Relaxed structures from a DFT study of Mo on Al's site in Ga3AlP4 (P-43m)

They can include metastable forms and reference structures, such as a clean host or a free molecule. Learned potentials proposed many of the starting structures, and made any amorphous part.

A periodic cell (Al5Ga18MoP24, charge -3), relaxed in DD-RSH-CAM:
48
Lattice="-5.4595 -5.4595 5.4595 -5.4595 5.4595 5.4595 -5.4595 0 -10.9189" pbc="T T T"
P -9.577 -1.366 -6.8
P -6.793 1.352 -6.843
Al -5.435 0.012 -5.465
Ga -8.18 2.729 -5.514
Ga -8.232 -2.751 -5.42
P -9.618 -4.184 -4.184
P -6.818 -1.32 -4.115
P -9.562 1.388 -4.106
Ga -10.871 -2.767 -2.792
Ga -5.47 -2.683 -2.732
Ga -13.625 -0.003 -2.747
Ga -8.199 0.021 -2.739
Ga -2.709 0.045 -2.699
Ga -10.959 2.726 -2.718
P -6.832 -4.076 -1.363
P -4.091 -1.364 -1.356
P -14.974 -1.32 -1.39
P -9.58 -1.333 -1.364
P -6.814 1.385 -1.379
P -9.555 4.106 -1.381
P -12.295 1.353 -1.331
Ga -8.183 -2.662 -0.008
Al -10.923 0.005 0.02
Al -5.457 0.009 -0.023
Ga -8.191 2.759 -0.005
P -9.535 -4.071 1.348
P -4.096 1.365 1.336
P -12.286 -1.366 1.357
P -1.443 -1.371 1.427
P -6.795 -1.331 1.354
P -9.559 1.381 1.371
P -6.833 4.105 1.375
Ga -10.903 -2.687 2.722
Ga -13.667 0.04 2.693
Ga -8.176 0.018 2.73
Ga -2.759 0.013 2.745
Ga -5.415 2.747 2.732
Ga -5.5 -2.762 2.783
P -9.554 -1.326 4.109
P -6.82 1.389 4.103
P -6.745 -4.184 4.17
Ga -8.141 -2.759 5.41
Al -10.944 0.004 5.463
Al -5.463 -0.006 5.459
Ga -8.215 2.713 5.502
Mo -5.489 5.299 5.49
P -6.799 -1.374 6.794
P -9.592 1.341 6.847

A periodic cell (Al5Ga18MoP24, charge -1, net moment 2 μB), relaxed in DD-RSH-CAM:
48
Lattice="-5.4595 -5.4595 5.4595 -5.4595 5.4595 5.4595 -5.4595 0 -10.9189" pbc="T T T"
P -6.798 1.358 -6.836
Ga -8.191 -2.728 -5.453
Al -5.442 0.013 -5.467
Ga -8.181 2.736 -5.502
Mo -10.945 5.361 -5.428
P -9.567 -4.121 -4.149
P -6.811 -1.334 -4.11
P -9.562 1.387 -4.109
Ga -10.892 -2.744 -2.763
Ga -5.465 -2.711 -2.735
Ga -8.196 0.018 -2.745
Ga -2.717 0.011 -2.713
Ga -10.947 2.729 -2.723
P -6.831 -4.087 -1.37
P -4.098 -1.363 -1.36
P -14.969 -1.318 -1.396
P -9.561 -1.346 -1.367
P -6.819 1.371 -1.368
P -9.556 4.099 -1.372
P -12.283 1.349 -1.347
Ga -8.188 -2.707 -0.005
Al -10.921 0 0.008
Al -5.458 0.007 -0.007
Ga -8.191 2.739 -0.003
P -4.097 1.363 1.348
P -9.544 -4.085 1.364
P -12.283 -1.368 1.36
P -1.453 -1.372 1.431
P -6.816 -1.345 1.358
P -9.559 1.369 1.365
P -6.827 4.097 1.368
Ga -10.912 -2.714 2.729
Ga -5.478 -2.74 2.75
Ga -13.66 0.009 2.709
Ga -8.18 0.017 2.738
Ga -5.426 2.749 2.732
Ga -2.768 0.011 2.762
P -6.788 -4.126 4.13
P -4.12 -1.36 4.119
P -9.561 -1.341 4.104
P -6.815 1.387 4.102
Ga -8.174 -2.736 5.438
Al -10.939 0.004 5.461
Al -5.463 0.005 5.46
Ga -8.216 2.716 5.488
P -6.8 -1.364 6.798
P -9.587 1.342 6.834
Ga -8.157 0 8.157

A periodic cell (Al5Ga18MoP24, charge -1), relaxed in DD-RSH-CAM with forces of up to 0.10 eV/Å left:
48
Lattice="-5.4595 -5.4595 5.4595 -5.4595 5.4595 5.4595 -5.4595 0 -10.9189" pbc="T T T"
P -6.816 1.363 -6.831
Al -5.454 0.006 -5.478
Ga -8.197 2.73 -5.485
Ga -8.197 -2.729 -5.447
P -9.581 -4.11 -4.117
P -6.806 -1.349 -4.107
P -9.557 1.361 -4.098
P -4.1 1.359 -4.108
Ga -10.902 -2.725 -2.738
Ga -5.46 -2.724 -2.726
Ga -8.188 0.003 -2.736
Ga -2.72 0.019 -2.724
Ga -10.939 2.731 -2.738
P -4.092 -1.362 -1.365
P -12.284 1.36 -1.354
P -6.816 1.365 -1.365
P -9.555 4.097 -1.369
P -9.561 -1.342 -1.348
Ga -8.191 -2.724 -0.004
Al -10.931 0.006 0.01
Al -5.45 0.004 -0.01
Ga -8.188 2.738 -0.002
P -6.821 -1.345 1.346
P -1.353 -1.347 1.35
P -12.287 -1.363 1.362
P -9.56 1.366 1.361
P -4.098 1.359 1.354
P -6.822 4.099 1.366
Ga -10.917 -2.723 2.721
Ga -5.479 -2.726 2.737
Ga -13.659 0.019 2.718
Ga -8.191 0.003 2.733
Ga -2.731 -0.015 2.727
Ga -5.441 2.731 2.736
P -6.805 -4.109 4.117
P -4.106 -1.359 4.106
P -9.573 -1.348 4.104
P -12.281 1.36 4.103
P -6.825 1.361 4.098
Ga -8.185 -2.728 5.445
Al -10.925 0.008 5.475
Al -5.461 0.004 5.46
Ga -8.185 2.73 5.482
Mo -5.461 5.457 5.458
P -6.814 -1.357 6.813
P -9.565 1.364 6.831
Ga -8.19 -0.014 8.19
P -9.571 -1.346 9.569

A periodic cell (Al5Ga18MoP24, charge -2, net moment 3 μB), relaxed in DD-RSH-CAM:
48
Lattice="-5.4595 -5.4595 5.4595 -5.4595 5.4595 5.4595 -5.4595 0 -10.9189" pbc="T T T"
P -6.857 -1.345 -9.513
P -6.826 1.353 -6.847
Al -5.468 0.015 -5.49
Ga -8.198 2.755 -5.508
Ga -8.204 -2.763 -5.429
P -9.516 -4.164 -4.077
P -12.256 -1.393 -4.121
P -6.814 -1.337 -4.112
P -9.567 1.383 -4.114
Ga -10.875 -2.769 -2.756
Ga -8.201 0.021 -2.752
Ga -2.755 0.008 -2.766
Ga -5.467 -2.707 -2.725
Ga -13.617 -0.036 -2.741
Ga -10.958 2.738 -2.729
P -4.092 -1.359 -1.364
P -14.999 -1.297 -1.366
P -9.561 -1.337 -1.361
P -6.821 1.374 -1.373
P -9.559 4.096 -1.365
P -6.799 -4.077 -1.326
P -12.283 1.34 -1.345
Ga -8.187 -2.695 -0.001
Al -10.926 0.001 0.015
Al -5.452 0.015 -0.014
Mo -0.037 0.009 0.007
Ga -8.192 2.737 -0.002
P -9.581 -4.077 1.322
P -12.283 -1.365 1.366
P -6.816 -1.325 1.351
P -9.561 1.372 1.371
P -4.096 1.358 1.35
P -6.822 4.091 1.364
Ga -5.489 -2.754 2.734
Ga -10.912 -2.712 2.723
Ga -8.177 0.024 2.746
Ga -2.762 -0.027 2.742
Ga -5.413 2.759 2.748
Ga -13.623 0.008 2.757
P -6.861 -4.132 4.037
P -4.12 -1.389 4.119
P -9.566 -1.334 4.106
P -6.811 1.385 4.111
Ga -8.174 -2.755 5.419
Al -10.916 0.013 5.489
Al -5.461 -0.015 5.459
Ga -8.188 2.744 5.503
P -9.552 1.343 6.843

A periodic cell (Al5Ga18MoP24, charge -2, net moment 5 μB), relaxed in DD-RSH-CAM:
48
Lattice="-5.4595 -5.4595 5.4595 -5.4595 5.4595 5.4595 -5.4595 0 -10.9189" pbc="T T T"
P -6.796 1.334 -6.851
Al -5.441 0.012 -5.487
Ga -8.188 2.708 -5.509
Ga -8.202 -2.724 -5.429
P -6.794 -1.324 -4.109
P -9.561 1.364 -4.103
P -9.508 -4.052 -4.045
Ga -10.891 -2.725 -2.742
Ga -5.46 -2.705 -2.721
Ga -13.65 -0.04 -2.715
Ga -8.195 0.009 -2.739
Ga -2.727 0.03 -2.738
Ga -10.963 2.707 -2.724
P -4.077 -1.367 -1.361
P -6.818 1.378 -1.374
P -9.56 4.087 -1.379
P -6.81 -4.077 -1.334
P -9.572 -1.32 -1.337
P -12.299 1.338 -1.322
Ga -8.189 -2.69 -0.002
Al -10.934 0.009 0.033
Al -5.447 0.009 -0.035
Mo -0.012 0.005 0.005
Ga -8.19 2.743 -0.002
P -9.569 -4.075 1.334
P -6.81 -1.318 1.336
P -4.085 1.339 1.321
P -12.303 -1.366 1.355
P -9.561 1.378 1.371
P -6.819 4.084 1.376
Ga -10.922 -2.704 2.716
Ga -5.486 -2.723 2.735
Ga -13.649 0.031 2.733
Ga -8.186 0.01 2.738
Ga -2.73 -0.038 2.711
Ga -5.415 2.71 2.727
P -6.871 -4.049 4.038
P -4.109 -1.363 4.107
P -9.587 -1.328 4.107
P -6.819 1.364 4.102
P -4.06 4.047 4.059
Ga -8.178 -2.726 5.426
Al -10.94 0.01 5.487
Al -5.46 -0.012 5.458
Ga -8.194 2.709 5.504
P -6.809 -1.363 6.807
P -9.582 1.333 6.849
P -6.865 4.038 6.865

A periodic cell (Al5Ga18MoP24, net moment 3 μB), relaxed in DD-RSH-CAM:
48
Lattice="-5.4595 -5.4595 5.4595 -5.4595 5.4595 5.4595 -5.4595 0 -10.9189" pbc="T T T"
P -6.809 1.362 -6.823
Ga -8.184 -2.73 -5.469
Al -5.451 0.007 -5.459
Ga -8.169 2.739 -5.47
P -9.565 -4.117 -4.137
P -6.821 -1.351 -4.108
P -9.564 1.393 -4.106
Ga -10.911 -2.743 -2.749
Ga -5.464 -2.72 -2.736
Ga -8.196 0.013 -2.745
Ga -2.731 0.004 -2.728
Ga -10.925 2.747 -2.72
P -6.826 -4.088 -1.367
P -9.557 -1.358 -1.374
P -4.106 -1.353 -1.365
P -14.912 -1.334 -1.449
P -12.27 1.36 -1.36
P -6.822 1.365 -1.369
P -9.552 4.107 -1.362
Ga -8.188 -2.717 -0.003
Al -10.91 0.001 0
Al -5.469 0.002 -0.001
Ga -8.19 2.73 -0.003
P -9.551 -4.087 1.362
P -12.273 -1.355 1.362
P -6.821 -1.358 1.37
P -9.556 1.365 1.366
P -4.11 1.365 1.358
P -6.829 4.105 1.359
P -1.485 -1.355 1.461
Ga -10.915 -2.722 2.731
Ga -5.465 -2.741 2.743
Ga -13.647 0.003 2.723
Ga -8.183 0.012 2.741
Ga -5.453 2.752 2.721
Ga -2.801 0.026 2.796
P -6.807 -4.119 4.128
P -9.557 -1.353 4.104
P -4.133 -1.37 4.13
P -6.817 1.394 4.103
Ga -8.191 -2.732 5.461
Al -10.93 0.004 5.456
Al -5.462 0.018 5.459
Ga -8.218 2.733 5.465
Mo -5.47 5.323 5.471
P -6.787 -1.37 6.788
P -9.573 1.356 6.823
Ga -8.122 0.024 8.122

A periodic cell (Al5Ga18MoP24, charge -2, net moment 5 μB), relaxed in HSE06:
48
Lattice="-5.4595 -5.4595 5.4595 -5.4595 5.4595 5.4595 -5.4595 0 -10.9189" pbc="T T T"
P -6.813 1.333 -6.856
Al -5.453 0.01 -5.488
Ga -8.182 2.718 -5.502
Ga -8.191 -2.727 -5.434
P -9.514 -4.044 -4.054
P -6.799 -1.329 -4.093
P -9.565 1.379 -4.104
Ga -10.896 -2.729 -2.735
Ga -5.461 -2.71 -2.714
Ga -13.656 -0.056 -2.712
Ga -8.196 0.023 -2.742
Ga -2.722 0.038 -2.73
Ga -10.959 2.718 -2.718
P -4.08 -1.359 -1.365
P -6.813 1.376 -1.375
P -9.549 4.093 -1.372
P -6.816 -4.082 -1.333
P -9.558 -1.322 -1.348
P -12.302 1.333 -1.339
Ga -8.191 -2.695 0
Al -10.935 0.004 0.021
Al -5.445 0.01 -0.021
Ga -8.191 2.732 -0.002
P -9.567 -4.084 1.331
P -6.819 -1.322 1.343
P -4.073 1.335 1.338
P -12.298 -1.361 1.368
P -9.569 1.375 1.372
P -6.834 4.093 1.368
Ga -10.917 -2.712 2.714
Ga -5.482 -2.728 2.731
Ga -2.724 -0.059 2.711
Ga -13.657 0.038 2.726
Ga -8.183 0.023 2.737
Ga -5.422 2.719 2.715
P -6.863 -4.044 4.049
P -4.115 -1.374 4.114
P -9.581 -1.325 4.091
P -6.816 1.379 4.101
P -4.071 4.041 4.066
Ga -8.187 -2.727 5.427
Mo -5.465 -5.449 5.462
Al -10.932 0.01 5.485
Al -5.463 -0.01 5.46
Ga -8.198 2.715 5.5
P -6.809 -1.376 6.805
P -9.569 1.331 6.854
P -6.852 4.038 6.851
